First-principles data

When Sc on Ga's site next to interstitial N in wurtzite GaN (P63mc) (charge 0, C1 but nearly Cs symmetry) is calculated with RPBE at r2SCAN's lattice, the d(N–N) at the defect is 1.347 angstrom. We ran rev-vdW-DF2//r2SCAN+rVV10 on the etch step (*Si)GeF3 → *SiF + GeF2(g) (GeF2 leaving) on Si(111) with a monolayer of H (one on each outermost Si atom) (supercell cross-section 1.15 nm²) (remark: r2SCAN+rVV10 missed its lab check on desorption) and found that its reaction energy E<sub>rxn</sub> with the separated products as the final state is 0.16 eV. We ran DFT-r2SCAN on a substitutional boron impurity at the aluminum site next to a vacancy on the nitrogen sublattice (BAl–VN) in wurtzite aluminum nitride (total magnetic moment 1 μB for q = 0 and 0 μB for q = -1) (remark: a lower electronic state was found; one vibration describes it poorly; such barriers missed their lab check, and real ones can be far lower) and found that its classical electron capture barrier at charge 0 from the configuration coordinate diagram is 0.28 eV, its ΔE<sub>b</sub> for e⁻ capture (Marcus), initial charge state 0 is 0.11 eV and its Marcus hole-capture barrier, q = -1 is 1.15 eV. When Zr on Hf's site next to interstitial Li in monoclinic HfO2 (P21/c) (charge +1) is calculated with DFT-r2SCAN, the net Bader charge of one oxygen atom located 1.3 Å from the centre of the defect is -1.35 e, the net Bader charge of one oxygen atom located 1.5 Å from the centre of the defect is -1.33 e, the net Bader charge of one oxygen atom located 2.3 Å from the centre of the defect is -1.30 e, the net Bader charge of one oxygen atom located 2.5 Å from the centre of the defect is -1.35 e, the net Bader charge of one oxygen atom located 2.6 Å from the centre of the defect is -1.39 e and the mean Bader charge on 2 Hf atoms at 2.7 Å from the defect centre is 2.63 e. When a substitutional beryllium impurity at the gallium site next to a vacancy on the oxygen sublattice (BeGa–VO) in monoclinic gallium(III) oxide (charge 0, spin 1/2, on the Ga site with 4 O at a mean 1.84 Å and the O site with 3 Ga at a mean 1.91 Å, about Cs symmetry, nucleus: Ga with 4 O at 1.83 to 1.86 Å, 3.31 Å from the atom with the most spin, mean of 2 alike) is calculated with DFT-HSE06 (remark: this charge is never the stable one; the isotropic part lacks core polarization), the isotropic hyperfine parameter a(⁶⁹Ga) is 76.6 MHz and the dipolar hyperfine coupling T(⁶⁹Ga) (A∥ = A<sub>iso</sub> + 2T) is 1.72 MHz. When C-site Sb at the (111) ISF in carbon (Fd-3m, #227) (net charge 0, dopant plus its carrier, as at high doping levels) is calculated with PBEsol on rescaled r2SCAN geometries (VASP) (remark: not checked against measurements), the E<sub>seg</sub> at the site nearest the fault plane, negative for binding is -0.608 eV. When a substitutional gallium impurity at the aluminum site next to a substitutional lanthanum impurity at the aluminum site (GaAl–LaAl) in α-aluminum oxide (charge +2, spin 1, about C1 symmetry, nucleus: O with 4 Al at 1.87 to 2.24 Å and 1 O at 2.11 Å, 7.3 Å from the atom with the most spin) is calculated with PBEsol on HSE06 geometries, the ¹⁷O isotropic hyperfine coupling constant is -15.8 MHz, the anisotropic ¹⁷O hyperfine coupling constant b (A∥ = a + 2b) is -33.9 MHz, the quadrupolar coupling constant χ of oxygen-17 is -6.16 MHz and the net spin within the atom's Voronoi cell is 0.422 electrons. When potassium at an interstitial site (K<sub>i</sub>) in alpha-quartz silica (P3<sub>2</sub>21, #154) (charge 0, spin 1/2, about C1 symmetry, nucleus: O with 2 Si at 1.58 to 1.68 Å, 1.68 Å from the atom with the most spin) is calculated with DFT-HSE06 (remark: this charge is never the stable one), the spin-up minus spin-down p occupation in the atom's PAW sphere is 0.063 electrons.